Within DFT-r2SCAN, Hf_Ta in TaIr4Al5 (space group P4/mmm) (substitution level 1/4) is found to have a density of states within about 0.4 eV of the Fermi level of 0.231 states/eV per atom. TiPd9Al2 (space group P4/mmm) was studied in r2SCAN-L, where its density of states within about 0.4 eV of the Fermi level equals 0.623 states/eV per atom. Ti_Sr⁰ (site 2 of 2) in Sr3Ta2TiO9 (space group P-3m1) (calculated in a cell of 45 atoms) was studied in DFT-r2SCAN, where its density of states within about 0.4 eV of the Fermi level equals 0.265 states/eV per atom. In substituting for Al (site 1 of 4) in Al (space group P31m) (1 in 54) was studied in HSE12s+SOC (remark: doubtful), where its density of states within about 0.4 eV of the Fermi level equals 0.408 states/eV per atom. Within r2SCAN+SOC, Hg substituting for Ga in Ti4GaC2S (space group P-6m2) (1 in 4) is found to have a density of states within about 0.4 eV of the Fermi level of 0.351 states/eV per atom. InAg8Te6 (space group P1) (intermediate pair) was studied in DFT-r2SCAN, where its density of states within about 0.4 eV of the Fermi level equals 0.316 states/eV per atom. A neutral Cu vacancy (site 1 of 4) in PtPd2Cu9 (space group P4/mmm) (48-atom cell) was studied in HSE12, where its density of states within about 0.4 eV of the Fermi level equals 0.225 states/eV per atom. A neutral Sr vacancy in SrGaSi (space group I41md) (30-atom cell) was studied in AM05, where its density of states within about 0.4 eV of the Fermi level equals 0.386 states/eV per atom. Within r2SCAN+D3(BJ)-ATM, Sb_Mo (site 2 of 2) in WTiMo2S8 (space group Pmm2) (substitution level 1/4) is found to have a density of states within about 0.4 eV of the Fermi level of 0.251 states/eV per atom. Within DFT-HSE06, Zr_Rh⁰ (site 3 of 3) in La2ZrRh4Sb3 (space group P-4m2) (calculated in a cell of 30 atoms) is found to have a density of states within about 0.4 eV of the Fermi level of 0.581 states/eV per atom. Within DFT-PBEsol, Al_Ga in V2GaC (space group P63/mmc) (substitution level 1/8) is found to have a density of states within about 0.4 eV of the Fermi level of 0.557 states/eV per atom. Within DFT-r2SCAN, Ga_Co⁰ in Y2Co2Ga (space group P4/mbm) (calculated in a cell of 30 atoms) is found to have a density of states within about 0.4 eV of the Fermi level of 0.762 states/eV per atom, a spin polarisation near the Fermi level of -28.70 %, a net spin moment of the cell of 9.969 μB and a largest spin moment on one atom of 1.438 μB. A neutral H interstitial in Ca2Ni4AlSi3 (space group P-4m2) (30-atom cell) was studied in DFT (LDA), where its density of states within about 0.4 eV of the Fermi level equals 0.583 states/eV per atom. Co_Sc⁰ in Sc2Co3Si (space group P63/mmc) (calculated in a cell of 36 atoms) was studied in DFT-PBEsol, where its density of states within about 0.4 eV of the Fermi level equals 1.061 states/eV per atom, its spin polarisation near the Fermi level equals -13.56 %, its net spin moment of the cell equals 3.564 μB and its largest spin moment on one atom equals 1.341 μB. Within DFT-HSE06, GeSi3C (space group Cm) is found to have a density of states within about 0.4 eV of the Fermi level of 0.045 states/eV per atom. Within optB88-vdW, V_Au⁰ in Co2AuS4 (space group I41/amd) (calculated in a cell of 28 atoms) is found to have a density of states within about 0.4 eV of the Fermi level of 0.567 states/eV per atom.